DFT results

amorphous SiO<sub>2</sub> with 4.1 OH/nm², MoF6 adsorbed on a full inhibitor layer of ethanol (bound by EtOH + OH* → C2H5O* + H2O; 3.4 per nm²), lateral cell area 1.45 nm², under 10 Pa of gas | transition-state theory on optB88-vdW//r2SCAN+rVV10 (remark: not checked against measurements; one patch of a glass that a learned potential made; the slab has a lower form; with estimated vibrations) | log10 of the equilibrium fractional coverage by the intact molecule, ignoring reactions (400 °C): -8.5
clean tungsten (110) surface, MoCl5 adsorbed on a full inhibitor layer of (dimethylamino)dimethyl(octyl)silane (bound by SiMe2(nOct)(NMe2) → SiC11H26N* + CH3*; 1.3 per nm²), less one molecule per cell,, lateral cell area 1.48 nm², under 10 Pa of gas | transition-state theory on rev-vdW-DF2//r2SCAN+rVV10 (remark: not checked against measurements; the inhibitors move aside, over an unknown barrier; with estimated vibrations) | log10 of the equilibrium fractional coverage by the intact molecule, ignoring reactions (400 °C): 0.0
amorphous Al<sub>2</sub>O<sub>3</sub> with 7.2 OH/nm², Mo(CO)6 adsorbed on a full inhibitor layer of benzenethiol (bound by PhSH + OH* → C6H5S* + H2O; 2.7 per nm²), less one molecule per cell,, lateral cell area 1.11 nm², under 10 Pa of gas | transition-state theory on ωB97M-V//r2SCAN+rVV10 (remark: not checked against measurements; a better pose may have been missed; one patch of a glass that a learned potential made; the slab has a lower form; with estimated vibrations) | log10 of the equilibrium fractional coverage by the intact molecule, ignoring reactions (250 °C): -6.9
clean ruthenium (0001) surface, methoxo(methyl)bis(methylcyclopentadienyl)hafnium adsorbed on a full inhibitor layer of acetylacetone (enol) (bound by Hacac → C5H7O2* + ½ H2; 2.5 per nm²), lateral cell area 1.57 nm², under 10 Pa of gas | transition-state theory on optB88-vdW//r2SCAN+rVV10 (remark: not checked against measurements; with estimated vibrations) | log10 of the equilibrium fractional coverage by the intact molecule, ignoring reactions (250 °C): -4.2
amorphous Si3N4 with 4.3 NH2 and 4.3 NH per nm², MoO2Cl2 adsorbed on a full inhibitor layer of hexafluoroacetylacetone (enol) (bound by Hhfac + NH2* → C5HO2F6* + NH3; 1.7 per nm²), 1.16 nm² cell, gas at 10 Pa | transition-state theory on optB88-vdW//r2SCAN+rVV10 (remark: not checked against measurements; one patch of a glass that a learned potential made; the slab has a lower form; with estimated vibrations) | log10 of the equilibrium fractional coverage by the intact molecule, ignoring reactions (400 °C): -9.4
clean molybdenum (110) surface, H2 adsorbed on a full inhibitor layer of methanethiol (bound by MeSH → CH3S* + ½ H2; 7.8 per nm²), lateral cell area 1.54 nm², under 10 Pa of gas | transition-state theory on r2SCAN+rVV10 (remark: this method missed its lab check on layers' densities and losses) | log10 of the equilibrium fractional coverage by the intact molecule, ignoring reactions (250 °C): -6.8
bare TiN(100) surface, MoO2Cl2 adsorbed on a full inhibitor layer of diethyl sulfide (bound by Et2S → C2H5S* + C2H5*; 2.2 per nm²), lateral cell area 1.78 nm², under 10 Pa of gas | transition-state theory on rev-vdW-DF2//r2SCAN+rVV10 (remark: not checked against measurements; with estimated vibrations) | log10 of the equilibrium fractional coverage by the intact molecule, ignoring reactions (400 °C): 0.0
bare Cu(111), bis(ethylcyclopentadienyl)ruthenium adsorbed on a full inhibitor layer of butanethiol (bound by BuSH → C4H9S* + ½ H2; 6.1 per nm²), 1.48 nm² cell, gas at 10 Pa | transition-state theory on optB88-vdW//r2SCAN+rVV10 (remark: not checked against measurements; with estimated vibrations) | log10 of the equilibrium fractional coverage by the intact molecule, ignoring reactions (250 °C): -8.9
amorphous HfO<sub>2</sub> with 6.7 OH/nm², tetrakis(tert-butoxo)hafnium adsorbed on a full inhibitor layer of butanethiol (bound by BuSH + OH* → C4H9S* + H2O; 3.3 per nm²), lateral cell area 1.19 nm², under 10 Pa of gas | transition-state theory on ωB97M-V//r2SCAN+rVV10 (remark: not checked against measurements; crowded by its periodic images; one patch of a glass that a learned potential made; with estimated vibrations) | log10 of the equilibrium fractional coverage by the intact molecule, ignoring reactions (250 °C): -5.7
amorphous TiO<sub>2</sub> with 4.1 OH/nm², bis(ethylcyclopentadienyl)ruthenium adsorbed on a full inhibitor layer of (dimethylamino)trimethylsilane (bound by SiMe3(NMe2) + H* → SiC3H9* + C2H7N; 3.4 per nm²), less one molecule per cell,, lateral cell area 1.46 nm², under 10 Pa of gas | transition-state theory on rev-vdW-DF2//r2SCAN+rVV10 (remark: not checked against measurements; one patch of a glass that a learned potential made; with estimated vibrations) | log10 of the equilibrium fractional coverage by the intact molecule, ignoring reactions (250 °C): -6.6